Computed values

SevenNet-l3i5 (machine-learned potential) run on NaBrF [I4/mmm] (remark: without LO-TO splitting) finished: top zone-centre optical mode = 311 cm⁻¹
PET-OMat-S (machine-learned potential) run on In2GeGa2Te5 [No. 160] finished: shear modulus (VRH average) = 15.72 GPa, VRH Young's modulus = 41.66 GPa, elastic stiffness coefficient c11 = 65.14 GPa, elastic stiffness coefficient c12 = 29.32 GPa, elastic stiffness coefficient c13 = 26.98 GPa, elastic stiffness coefficient c33 = 59.84 GPa
GLLB-SC run on Ge3TiO8 [No. 71] finished: mh* (harmonic average over directions) = 1.839 m_0
DFT-PBE run on NbZrSi2O8 [Amm2], at 1.5 GPa (remark: doubtful) finished: density of states N(E) averaged over approximately EF ± 0.4 eV = 0.318 states/eV per atom
WC+SOC run on C16 Zr2Ni [I4/mcm], +1.6% biaxial strain in the (001) plane finished: density of states N(E) averaged over approximately EF ± 0.2 eV = 1.163 states/eV per atom
r²SCAN+rVV10 run on ordered In0.6Ga0.4P0.4As0.6 [No. 160], +1% biaxial strain in the (0001) plane, other dimensions held finished: calculated band-gap energy = 0.26 eV
DFT (LDA) run on IrMn [No. 123], -3% uniaxial strain along [110] finished: density of states N(E) averaged over approximately EF ± 0.2 eV = 1.181 states/eV per atom, mean Fermi velocity ⟨vF⟩ = 4.424 10⁵ m/s, degree of spin polarisation around EF = -1.69 %, σ_uniaxial (tensile > 0) = -12.56 GPa
DFT (r2SCAN) run on SnSi11 [No. 21], -1.5% biaxial strain in the (001) plane (remark: doubtful) finished: strain energy = 5.540 meV atom⁻¹